Computed values

| Compound | Symmetry | Method | Result |
|---|---|---|---|
| ordered Ba<sub>0.5</sub>Ca<sub>1.5</sub>Ni | C2/m | r2SCAN+rVV10 | J<sub>s</sub> 0.012 T; spin polarization at the Fermi level -1 % |
| PtSrSb | P6<sub>3</sub>/mmc | r2SCAN+rVV10 | interband imaginary permittivity ε″ at 3 eV 5.6; interband imaginary permittivity ε″ at 5 eV 6.1 |
| RhLa<sub>2</sub>Ge | Amm2 | r2SCAN | interband imaginary permittivity ε″ at 0.5 eV 41; interband imaginary permittivity ε″ at 0.75 eV 45; interband imaginary permittivity ε″ at 1 eV 31; interband imaginary permittivity ε″ at 1.25 eV 28; interband imaginary permittivity ε″ at 1.5 eV 22; interband imaginary permittivity ε″ at 2 eV 19 |
| C18H17F3N2 | P-1 | r2SCAN+rVV10 shifted to the HSE06 gap | n<sub>∞</sub> 1.77; high-frequency relative permittivity 3.12; refractive index at 589 nm 1.84; long-wavelength birefringence 0.280; optical birefringence at 589 nm 0.388; Abbe value 13 |
| Al<sub>4</sub>PtRhY<sub>2</sub> | Amm2 | r2SCAN | bare intraband plasma frequency ħω_p 3.93 eV; lowest bare plasma energy over all polarisations 3.18 eV; lowest plasmon frequency 15.22 eV; negative of the ratio of the real to the imaginary part of the permittivity at 633 nm 0.15; solar absorptance at zero transmittance 44 %; luminous transmittance of a 10 nm thick film 27 % |
| In<sub>3</sub>ZnSc<sub>2</sub> | Fmmm | r2SCAN | avg. Im ε<sub>inter</sub> for λ from 800 to 2500 nm 29 |
| C<sub>24</sub>H<sub>28</sub>N<sub>4</sub>O<sub>14</sub> | P1 | r2SCAN+rVV10 | average C Bader charge 0.58 e; average H Bader charge 0.30 e; average O Bader charge -1.21 e; average N Bader charge -1.36 e |
| BaIn<sub>2</sub>P<sub>4</sub>O<sub>14</sub> | C2/c | r2SCAN | band gap E<sub>g</sub> neglecting spin-orbit coupling (r2SCAN) 5.02 eV |
| PdNb<sub>2</sub>Ta | Cmmm | r2SCAN | Ta 5d PDOS at E<sub>F</sub> (states/eV/Ta atom) 0.68; Nb 4d PDOS at E<sub>F</sub> (states/eV/Nb atom) 0.88; Pd 4d PDOS at E<sub>F</sub> (states/eV/Pd atom) 0.27 |
| HgCsCl<sub>2</sub> | I4/mmm | HSE06 | calculated electronic band gap 0.09 eV |
| RhNiGe<sub>2</sub> | Pmc2<sub>1</sub> | r2SCAN | principal component of the electric field gradient at the nickel site -2.07 ×10²¹ V/m²; EFG asymmetry parameter η at the Ni site 0.26; magnitude of C<sub>Q</sub>(Ni) 8.13 MHz; Ni NQR frequency ν<sub>NQR</sub> (highest line) 4.11 MHz; principal component of the electric field gradient at the rhodium site 3.93 ×10²¹ V/m²; EFG asymmetry parameter η at the Rh site 0.43 |
| TaZr<sub>2</sub>Se<sub>6</sub> | C2/m | r2SCAN+rVV10 | distance between the nearest tantalum and selenium atoms 2.59 Å; distance between the nearest zirconium and selenium atoms 2.67 Å |